Calculated properties

Au3Al [P63/mmc]; SCAN; density of states within about 0.2 eV of the Fermi energy: 0.309 states/eV per atom
CuAu2BiIn [P3m1]; hybrid DFT (HSE06); density of states within about 0.2 eV of the Fermi energy: 0.299 states/eV per atom; elastic tensor component C11: 107.0 GPa; elastic tensor component C12: 81.98 GPa; elastic tensor component C13: 63.49 GPa; elastic tensor component C33: 109.5 GPa; elastic tensor component C44: 11.30 GPa
MgO2 [Pa-3], -3% uniaxial strain along [001]; AM05; strain energy: 6.436 meV atom⁻¹; uniaxial stress (tension positive): -7.034 GPa
cesium thorium iodide Cs₂ThI₆ [P3̄m1]; DFT (PBEsol); mean atomic volume: 46.0 Å^3/atom